Simulation summary

the 8-cation-layer α-Al2O3(0001) slab (corundum, R-3c) in vacuum (Miller indices referred to a 4.8 × 4.8 × 13.0 Å cell, 3 H2O adsorbed per 20 Å² surface cell on each side) was studied in r2SCAN+rVV10 (remark: not checked against measurements), where its mean QTAIM charge of the cations in cation plane 1 from the surface (top and bottom averaged) equals 2.52 e, its mean QTAIM charge of the cations in cation plane 2 from the surface (top and bottom averaged) equals 2.52 e, its mean QTAIM charge of the cations in cation plane 3 from the surface (top and bottom averaged) equals 2.52 e and its mean QTAIM charge of the cations in cation plane 4 from the surface (top and bottom averaged) equals 2.52 e.

Within r2SCAN+rVV10, a free-standing (112) film of 16 cation layers cut from tetragonal (P42/nmc) ZrO2 (indexed on a 3.6 × 3.6 × 5.2 Å cell, bare) (remark: not checked against measurements) is found to have a mean QTAIM charge of the cations in cation plane 1 from the surface (top and bottom averaged) of 2.60 e, a mean QTAIM charge of the cations in cation plane 2 from the surface (top and bottom averaged) of 2.66 e, a mean QTAIM charge of the cations in cation plane 3 from the surface (top and bottom averaged) of 2.69 e, a mean QTAIM charge of the cations in cation plane 4 from the surface (top and bottom averaged) of 2.68 e, a mean QTAIM charge of the cations in cation plane 5 from the surface (top and bottom averaged) of 2.69 e and a mean QTAIM charge of the cations in cation plane 6 from the surface (top and bottom averaged) of 2.69 e.